First-principles data

[diffusion Monte Carlo on cohesion (with LDA's fixed nodes)] cubic trimagnesium diphosphide: DMC cohesive energy = 3.09 eV/atom
[diffusion Monte Carlo on cohesion (with LDA's fixed nodes)] Be2Si2AsP3 [C2]: DMC cohesive energy = 4.07 eV/atom
[diffusion Monte Carlo on cohesion (with LDA's fixed nodes)] As2Se5 [Fdd2]: DMC cohesive energy = 2.67 eV/atom
[diffusion Monte Carlo on cohesion (with LDA's fixed nodes)] KNOF2 [Pnma]: DMC cohesive energy = 3.34 eV/atom
[diffusion Monte Carlo on cohesion (with LDA's fixed nodes)] Al5O3N3 [Pmm2]: DMC cohesive energy = 5.99 eV/atom
[diffusion Monte Carlo on cohesion (with LDA's fixed nodes)] NaAsTe2 [C2]: DMC cohesive energy = 2.59 eV/atom
[diffusion Monte Carlo on cohesion (with LDA's fixed nodes)] YScO3 [Pnma]: DMC cohesive energy = 7.25 eV/atom
[diffusion Monte Carlo on cohesion (with LDA's fixed nodes)] Ca3SiBr2 [C2/m]: DMC cohesive energy = 3.49 eV/atom
[diffusion Monte Carlo on cohesion (with LDA's fixed nodes)] B3 aluminum monophosphide: DMC cohesive energy = 4.19 eV/atom; vs observed: cohesive energy 4.26 eV per atom
[diffusion Monte Carlo on cohesion (with LDA's fixed nodes)] Ca3(BO3)As [P63/mmc]: DMC cohesive energy = 5.45 eV/atom
[diffusion Monte Carlo on cohesion (with LDA's fixed nodes)] Sr2(CN2)Cl2 [C2/m]: DMC cohesive energy = 5.17 eV/atom
[diffusion Monte Carlo on cohesion (with LDA's fixed nodes)] Ca4N2ClF [R-3m]: DMC cohesive energy = 4.36 eV/atom